Computed values

According to PET-OMAD-S (machine-learned potential), Au1 Cu1 Sn2(11-20) (#149) (slab thickness = 11.0 Å) has a surface energy σ of 0.75 J m⁻².
At the AM05 level, the (311) surface of Sr (Im-3m) (8.0 Å film) (remark: doubtful: it includes the strain energy of another functional's geometry) shows a surface energy σ of 0.68 J m⁻².
According to DFT-PBE, Ge2 Mg6 Si1(100) (#71) (slab thickness = 4.5 Å) has a surface energy σ of 0.69 J m⁻².
According to DFT-r2SCAN, the (11-20) surface of GaAlSb2 (R3m) (6.6 Å film) (remark: doubtful: it includes the strain energy of another functional's geometry) has a surface energy σ of 0.64 J m⁻².
According to DFT-r2SCAN, Au2 Mn1(001) (#139) (slab thickness = 13.0 Å) (remark: doubtful: it includes the strain energy of another functional's geometry) has a surface energy σ of 1.33 J m⁻².
At the PET-OMat-S (machine-learned potential) level, In1 N5 Sc2 Y2(100) (#12) (slab thickness = 19.2 Å) shows a surface energy σ of 2.42 J m⁻².
At the SevenNet-l3i5+D3(BJ) (machine-learned potential) level, zinc germanium nitride(11-20) (#160) (slab thickness = 9.7 Å) shows a surface energy σ of 1.51 J m⁻².
At the DFT-PBEsol level, the (001) surface of BaGeO3 (P212121) (6.4 Å film) shows a surface energy σ of 0.38 J m⁻².
According to DFT-PBE, cubic strontium disilicide(001) (slab thickness = 6.5 Å) (remark: doubtful: it includes the strain energy of another functional's geometry) has a surface energy σ of 0.86 J m⁻².
According to DFT-PBEsol, the (100) surface of MgHg3ZnTe5 (Imm2) (6.8 Å film) has a surface energy σ of 0.25 J m⁻².
At the PET-OMat-S (machine-learned potential) level, the (11-20) surface of NiFe (P-6m2) (8.6 Å film) shows a surface energy σ of 2.43 J m⁻².
According to LAK, Al1 O6 Sc1 Y2(11-20) (#187) (slab thickness = 5.3 Å) (remark: doubtful: it includes the strain energy of another functional's geometry) has a surface energy σ of 1.34 J m⁻².
At the PET-OMat-S (machine-learned potential) level, Au1 Ni1 Sn8(010) (#21) (slab thickness = 22.8 Å) shows a surface energy σ of 0.29 J m⁻².
According to DFT-PBE, the (100) surface of KO3Cl (Pnma) (13.8 Å film) has a surface energy σ of 0.07 J m⁻².
At the CHGNet 0.3.0 (machine-learned potential) level, L10 iron palladium(110) (#123) (slab thickness = 5.7 Å) shows a surface energy σ of 1.00 J m⁻².
At the PW91 level, the (100) surface of HfO2 (P42/nmc) (9.0 Å film) (remark: doubtful: it includes the strain energy of another functional's geometry) shows a surface energy σ of 1.45 J m⁻².
According to DFT-PBEsol, Ga2 Zr3(100) (#127) (slab thickness = 7.3 Å) has a surface energy σ of 2.19 J m⁻².
According to DFT-PBE, Al4 Os1 Ru1(110) (#12) (slab thickness = 8.8 Å) (remark: doubtful: it includes the strain energy of another functional's geometry) has a surface energy σ of 2.30 J m⁻².
At the SevenNet-0 (machine-learned potential) level, ε-iron monosilicide(001) (#198) (slab thickness = 6.6 Å) shows a surface energy σ of 1.95 J m⁻².
In experiments on Au (fcc, Fm-3m), the mean surface energy is 1.4 J/m². At the PBEsol+D3(BJ) level, fcc gold(110) (slab thickness = 7.2 Å) (remark: doubtful: it includes the strain energy of another functional's geometry) shows a surface energy σ of 2.49 J m⁻².
At the MACE-MPA-0 (machine-learned potential) level, Al1 In1 O3(001) (#12) (slab thickness = 17.6 Å) shows a surface energy σ of 1.38 J m⁻².
When TaC (phase not stated) is measured, the mean surface energy is 1.29 J/m² (1373 K). According to DFT-PBEsol, rock-salt tantalum monocarbide(001) (#225) (slab thickness = 4.5 Å) (remark: doubtful: it includes the strain energy of another functional's geometry) has a surface energy σ of 2.01 J m⁻².
According to DFT (LDA), Ge1 S2 Sn1(010) (#8) (slab thickness = 7.7 Å) has a surface energy σ of 0.34 J m⁻².
According to DFT-PBE, the (10-10) surface of LaY (R-3m) (6.4 Å film) has a surface energy σ of 0.91 J m⁻².
According to PET-OMAD-S (machine-learned potential), CuPt-ordered Ga2PAs(11-20) (slab thickness = 8.0 Å) has a surface energy σ of 0.73 J m⁻².
Measurements on ZrO2 (tetragonal, P42/nmc) find a mean surface energy of 0.9 J/m² (powder, nanostructure, surface enthalpy, nanocrystalline, area from XRD crystallite size, oxide melt solution calorimetry). According to DFT-PBE, t-zirconium dioxide(100) (slab thickness = 9.0 Å) has a surface energy σ of 1.45 J m⁻².
At the rSCAN level, yttrium niobate(100) (#4) (slab thickness = 5.1 Å) (remark: doubtful: it includes the strain energy of another functional's geometry) shows a surface energy σ of 1.14 J m⁻².
At the DFT-PBEsol level, gamma-tin(II) fluoride(001) (#92) (slab thickness = 6.1 Å) shows a surface energy σ of 0.39 J m⁻².
At the MACE-MPA-0+D3(BJ) (machine-learned potential) level, O7 Sc2 Si1 Ti1(010) (#8) (slab thickness = 4.3 Å) shows a surface energy σ of 1.68 J m⁻².
At the DFT-PBEsol level, As1 P1 Ru2(100) (#31) (slab thickness = 4.8 Å) shows a surface energy σ of 1.72 J m⁻².
According to MACE-MPA-0 (machine-learned potential), Ge2 Hf1 Pt1(100) (#31) (slab thickness = 7.7 Å) has a surface energy σ of 1.27 J m⁻².
At the AM05 level, the (11-20) surface of TiSi3C4 (P3m1) (6.3 Å film) (remark: doubtful: it includes the strain energy of another functional's geometry) shows a surface energy σ of 2.38 J m⁻².